First-principles data

With r²SCAN+rVV10, we obtain for Pd3Bi2Se2 [C2/m] (no spin) a mass density of 9.76 g cm⁻³, an E_coh per atom of 3.79 eV per atom and a Fermi-level density of states of 0.281 per eV per atom. Calculations on Zn2TeO5 [Pna21] with DFT-r2SCAN yield a mass density of 6.34 g cm⁻³, a decomposition energy ΔEd (compound minus competing phases) of 86 meV atom⁻¹ and an E_coh per atom of 3.73 eV per atom. With DFT-r2SCAN, we obtain for WMo [Cmmm] a mass density of 14.73 g cm⁻³, a decomposition energy ΔEd (compound minus competing phases) of 6 meV atom⁻¹, an E_coh per atom of 6.80 eV per atom and a Fermi-level density of states of 0.46 per eV per atom. Measurements on AlNa3F6 (P21/c) find a density of 2.97 g/cm³ (cryolite, 298 K). Calculations on cryolite (AlNa3F6) with DFT-r2SCAN yield a mass density of 3.02 g cm⁻³, a decomposition energy ΔEd (compound minus competing phases) of -34 meV atom⁻¹ and an E_coh per atom of 4.61 eV per atom. With DFT-r2SCAN, we obtain for Ag2TiIn [Fm-3m] a mass density of 8.68 g cm⁻³, a decomposition energy ΔEd (compound minus competing phases) of 109 meV atom⁻¹, an E_coh per atom of 3.23 eV per atom and a Fermi-level density of states of 0.39 per eV per atom. With DFT-r2SCAN, we obtain for NiBiO3 [P21/c] a mass density of 9.32 g cm⁻³, a decomposition energy ΔEd (compound minus competing phases) of 36 meV atom⁻¹, an E_coh per atom of 4.23 eV per atom and a Fermi-level density of states of 0.03 per eV per atom. Calculations on NiHg2TeO6 [R-3] with r²SCAN+U yield a mass density of 9.54 g cm⁻³. Calculations on Nb4TaGe3 [I4/mcm] with DFT-r2SCAN yield a mass density of 9.60 g cm⁻³, a decomposition energy ΔEd (compound minus competing phases) of 5 meV atom⁻¹, an E_coh per atom of 6.19 eV per atom and a Fermi-level density of states of 0.44 per eV per atom. With DFT-r2SCAN, we obtain for SnLi5 [P6/mmm] a mass density of 2.33 g cm⁻³, a decomposition energy ΔEd (compound minus competing phases) of 29 meV atom⁻¹, an E_coh per atom of 2.17 eV per atom and a Fermi-level density of states of 0.42 per eV per atom. When PbNa4Si2Se6 (monoclinic) is measured, the density is 4.19 g/cm³ (single crystal, calculated from X-ray cell). Calculations on PbNa4Si2Se6 [C2] with r²SCAN+rVV10 yield a mass density of 4.29 g cm⁻³, a decomposition energy ΔEd (compound minus competing phases) of -18 meV atom⁻¹ and an E_coh per atom of 3.58 eV per atom. With DFT-r2SCAN, we obtain for Sn5GaMn6Zr [P-6m2] a mass density of 7.63 g cm⁻³, a decomposition energy ΔEd (compound minus competing phases) of 18 meV atom⁻¹, an E_coh per atom of 3.56 eV per atom and a Fermi-level density of states of 0.57 per eV per atom. Calculations on VCu2RbS4 [Ama2] with DFT-r2SCAN yield a mass density of 3.54 g cm⁻³, a decomposition energy ΔEd (compound minus competing phases) of -19 meV atom⁻¹ and an E_coh per atom of 4.11 eV per atom.